Calculated properties

zirconium molybdate phosphate [Pbcn, No. 60] by r²SCAN => energy above hull (E_hull) 0.0 meV per atom, cohesive energy 6.26 eV atom⁻¹, calculated density 3.29 g/cm3
steedeite (Mn2NaH2Si3BO11) by HSE06 => calculated band gap 4.54 eV